Simulation summary

According to RPBE ΔSCF on r2SCAN+rVV10 geometries, a surface Cu atom (bonded to 9 Cu, and to S of the adsorbate; 0.1 Å above the adsorbate-free surface's top heavy atom) beside intact adsorbed EtSH on clean Cu(111) (coverage 1.14 per nm²) (remark: its lab check passed, but had no case like this) has a core-level Cu 2p3/2 binding energy (from the Fermi level, calibrated to one measured line) of 932.80 eV and a core-level Cu 2p3/2 binding-energy shift (relative to the substrate's own line) of -0.01 eV.